crystal, space group, system, functional, remark, result
BAs, "F-43m, No. 216", "(110) APB, after in-plane rigid-body translation from the ideal configuration", HSE06 on r²SCAN geometries, not checked against measurements, planar fault energy 332 mJ/m²
O atom loss from gaseous PO(OH) to form P(OH), -, -, ωB97M-V//ωB97X-D3(BJ), not checked against measurements, bond dissociation energy at 0 K 7.21 eV
amorphous oxide with a metal composition of In:Ga:Zn = 2:1:2, -, "O atom (bonded to 1 In and 2 Zn; to 1 In, 1 Ga and 2 Zn without the defect; 3.40 Å from the defect) at interstitial H (charge +1; as a hydroxyl; nearest metals Ga at 2.4 Å, In at 2.4 Å, In at 2.7 Å, Zn at 2.8 Å and Zn at 3.0 Å)", HSE06 on r²SCAN geometries, such values missed their lab check; a learned potential made the glass, nuclear quadrupole coupling constant C_Q of ¹⁷O 4.18 MHz
bimolecular gas-phase addition step H2O + WOF4 → W(OH)2F4, -, -, transition-state theory with Eckart tunneling on PBE0-D3(BJ)//ωB97X-D3(BJ) (ωB97X-V for some structures), not checked against measurements; may be far slower at low pressure, log10(k_∞/cm³ molecule⁻¹ s⁻¹) at 100 °C -21.7; log10(k_∞/cm³ molecule⁻¹ s⁻¹) at 200 °C -20.0; log10(k_∞/cm³ molecule⁻¹ s⁻¹) at 300 °C -18.8; log10(k_∞/cm³ molecule⁻¹ s⁻¹) at 400 °C -17.9
the second transition state in the aqueous cleavage of the Si-O bond of Si(OH)2F-OSiH3 (a cluster model of SiO2) by HF2⁻ with NH4⁺, -, "3 further explicit waters, etchant at 1 mol/L, its parts already together, associative path; at this point: Si-O breaks and H transfer", ωB97M-V/SMD//B3LYP-D4, -, WBI(Si–O_leaving) 0.25; IAO-derived charge of the silicon center 1.98 e; q_IAO(leaving O) -0.88 e
gaseous SiH(NHMe), -, name: hydrido(methylamido)silicon, ωB97M-V//ωB97X-D3(BJ), -, energy change of the cation on relaxation from the neutral geometry -0.40 eV
gaseous S2Cl2, -, name: disulfur dichloride, ωB97X-D3(BJ), -, net charge on each Cl atom from Hirshfeld population analysis -0.07 e; net charge on each S atom from Hirshfeld population analysis 0.07 e
reaction Al(CH3CH(CH3)O)(C2H5)2* → Al(CH3CH(CH3)O)(C2H5)* + C2H5* on Al-terminated Al3Ti(110), -, -, rev-vdW-DF2, "this method missed its lab check; no saddle, as the path falls straight to the products; a reactant or product has no intact minimum", "maximum energy along the proposed reaction path, relative to the gas-phase reactant -1.97 eV"